Computed values

| formula | system | functional | remark | result |
|---|---|---|---|---|
| gas-phase dissociative ionization e⁻ + InH2(NMe2) → InH(NMe2)⁺ + H + 2 e⁻ | - | B2GP-PLYP-D3(BJ)//ωB97X-D3(BJ) | not checked against measurements | thermochemical threshold energy at 0 K 9.39 eV |
| β-Si3N4 (0001) facet functionalized with NH2 at 6.0/nm² and NH at 6.0/nm² | surface N atom (bonded to H and Si, and to Si of the adsorbate; donating an H bond to N; level with the adsorbate-free surface's top heavy atom) beside the adsorbed product of the step N-H* + Si(OEt)4 → N-Si(OEt)3* + EtOH, adsorbed at a surface density of 0.67 × 10¹⁴ per cm² | PBEsol ΔSCF on r2SCAN+rVV10 geometries | its lab check passed, but had no case like this; the product may have lower forms | core-level N 1s binding energy (from the vacuum level of the adsorbate-free surface, calibrated to one measured line) 401.52 eV; core-level N 1s binding-energy shift (relative to the substrate's own line) 0.97 eV |
| slab model of the monoclinic ZrO2 (011) surface (P21/c, free-standing, 3 cation layers) | pristine surface | HSE06 on r2SCAN+rVV10 geometries | not checked against measurements; the k-mesh can miss a band edge | ionisation energy (face with the higher vacuum level) 7.85 eV; ionisation energy (face with the lower vacuum level) 7.16 eV; electron affinity (face with the higher vacuum level) 2.98 eV; electron affinity (face with the lower vacuum level) 2.28 eV; calculated band gap (counting any surface states) 4.87 eV |
| amorphous Sc2O3 | one H2O molecule, at one cell's lowest site, centred 2.3 Å from the nearest atom of the undisturbed glass, closest contact H to O 1.46 Å | r2SCAN+rVV10 | not checked against measurements; a learned potential made the glass; for the intact gas, which may also react with the glass | solution energy (from the free gas, negative if bound) -0.75 eV; zero-point correction to the solution energy 0.08 eV |
| β-gallium oxide | selenium incorporated on the oxygen sublattice, threefold-coordinated O site with two octahedral Ga neighbors, neutral charge state, defect concentration 1×10²⁰ cm⁻³ | HSE06 (partly with r2SCAN force constants) + T-matrix and Boltzmann transport | the same calculation in r2SCAN missed its lab check; the longest shear waves are probably too slow | mean phonon-defect scattering rate from the force-constant change alone (1 THz) 0.19 ns⁻¹ |
| bare Mo(110) | ordered monolayer of the carboxylic acid C13H10O2 (R-COOH → RCOO* + ½ H2, R = biphenyl-4-yl), 3.58 molecules per nm², 1 per cell | BEEF-vdW on rev-vdW-DF2 geometries | not checked against measurements | work function of the uncoated surface 4.79 eV |
| AlMe2Cl adsorbed on bare Si0.5Ge0.5(100), with buckled dimers (p(2×2)) | coverage 0.82 per nm², intact | r2SCAN+rVV10 | one random arrangement of the alloy; at best metastable, as a reacted form is lower in r2SCAN+rVV10 | deformation energy of the surface 0.41 eV; deformation energy of the adsorbate 1.20 eV; interaction energy of the deformed adsorbate and surface -3.44 eV; nonlocal dispersion term of the adsorption energy -0.31 eV |
| a-In–Ga–Zn–O with cation ratio In:Ga:Zn = 4:2:3 | O atom (bonded to 1 In, 1 Ga and 2 Zn; 3.63 Å from the defect) at an O vacancy (charge +2; the missing O was bonded to 1 In, 2 Ga and 1 Zn; nearest metals In at 2.2 Å, Ga at 2.2 Å, Ga at 2.4 Å, Zn at 3.1 Å and Ga at 3.2 Å) | r²SCAN | not checked against measurements; a learned potential made the glass; the structure isn't a minimum in HSE06; without the cell's charged background, about 0.2 eV higher per unit of positive charge; with the core hole its sign may differ | initial-state O 1s binding-energy shift (relative to its element's mean in the defect-free film) 0.14 eV; initial-state O 1s binding-energy shift (relative to the same atom without the defect) 0.27 eV |